Calculations on 3R-WS2 (-1.2% uniaxial strain along [1-100]) with GFN1-xTB (tight binding) (remark: doubtful: it relaxed to a cell whose proportions differ from the given one's by over 8%) yield an energy relative to the unstrained structure of 1.534 meV per atom and a uniaxial stress (tension positive) of -2.454 GPa.

With r2SCAN, we obtain for tetragonal Ba2Zn2AsSbF2 (P4mm) (-0.5% uniaxial strain along [100]) an energy relative to the unstrained structure of 0.155 meV per atom and a uniaxial stress (tension positive) of -0.441 GPa.

Calculations on Mg2ZnCdSe4 (Cm) (+2% biaxial strain in the (010) plane) with SOGGA yield an energy relative to the unstrained structure of 5.162 meV per atom and an average of the two in-plane principal stresses (tension taken as positive) of 1.698 GPa.

Calculations on CuAu-ordered CuInS2 (P-4m2) (+3% biaxial strain in the (110) plane) with SevenNet-l3i5+D3(BJ) (machine-learned potential) yield an energy relative to the unstrained structure of 6.649 meV per atom and an average of the two in-plane principal stresses (tension taken as positive) of 1.657 GPa.

With MACE-MPA-0 (machine-learned potential), we obtain for tetragonal NaCdPO4 (I-4) (-3% biaxial strain in the (100) plane) an energy relative to the unstrained structure of 6.607 meV per atom and an average of the two in-plane principal stresses (tension taken as positive) of -2.235 GPa.

With EAM (force field), we obtain for rhombohedral intermetallic Ta2W4Mo (R-3m) (+1.6% uniaxial strain along [0001]) an energy relative to the unstrained structure of 4.038 meV per atom and a uniaxial stress (tension positive) of 4.872 GPa.

With r2SCAN, we obtain for rhombohedral Mg4SnSe2Te3 (R3m) (-1% biaxial strain in the (0001) plane) an energy relative to the unstrained structure of 1.640 meV per atom and an average of the two in-plane principal stresses (tension taken as positive) of -1.055 GPa.

With rigid-ion Morse (force field), we obtain for rhombohedral BaTiO3 (R3m) (+1.5% uniaxial strain along [11-20]) (remark: doubtful) an energy relative to the unstrained structure of 1.995 meV per atom and a uniaxial stress (tension positive) of 3.306 GPa.

With TM, we obtain for orthorhombic Al2B3N5 (Imm2) (+2% biaxial strain in the (001) plane, other dimensions held) an energy relative to the unstrained structure of 11.45 meV per atom and an average of the two in-plane principal stresses (tension taken as positive) of 12.15 GPa.

Calculations on hexagonal zinc sulfide ZnS (P6_3mc) (+3% biaxial strain in the (0001) plane, other dimensions held) with SevenNet-0 (machine-learned potential) yield an energy relative to the unstrained structure of 18.23 meV per atom and an average of the two in-plane principal stresses (tension taken as positive) of 4.505 GPa.

Calculations on cubic magnesium silicide Mg2Si (Fm-3m) (-1% biaxial strain in the (111) plane) with LAK yield an energy relative to the unstrained structure of 2.037 meV per atom and an average of the two in-plane principal stresses (tension taken as positive) of -1.580 GPa.

With SevenNet-l3i5 (machine-learned potential), we obtain for rhombohedral hafnium gallium carbide Hf2GaC (R-3m) (-0.75% uniaxial strain along [11-20]) an energy relative to the unstrained structure of 0.442 meV per atom and a uniaxial stress (tension positive) of -1.159 GPa.

With r2SCAN+D3(BJ), we obtain for α-Bi2SeO5 (-0.8% uniaxial strain along [001]) an energy relative to the unstrained structure of 0.287 meV per atom and a uniaxial stress (tension positive) of -0.728 GPa.

Calculations on Pb5Se4Te (C2/m) (-0.75% uniaxial strain along [001]) with GFN1-xTB (tight binding) yield an energy relative to the unstrained structure of 0.238 meV per atom and a uniaxial stress (tension positive) of -0.373 GPa.

With PET-OMat-S (machine-learned potential), we obtain for cubic magnesium telluride MgTe (Fm-3m) (+0.5% biaxial strain in the (001) plane) an energy relative to the unstrained structure of 0.412 meV per atom and an average of the two in-plane principal stresses (tension taken as positive) of 0.492 GPa.

With LDA, we obtain for tetragonal ordered Ge0.25Si0.75 (I-42d) (-3% uniaxial strain along [100]) an energy relative to the unstrained structure of 6.624 meV per atom and a uniaxial stress (tension positive) of -3.331 GPa.